[HSE06+D3(BJ)] Bi2O2BrI (P4mm): calculated smallest direct gap = 2.811 eV